Computed values

Task: estimate the HSE06 result for the (001) surface of RbFeS2 (C2/c) (4.8 Å film).
Answer: computed E<sub>gap</sub> 0.69 eV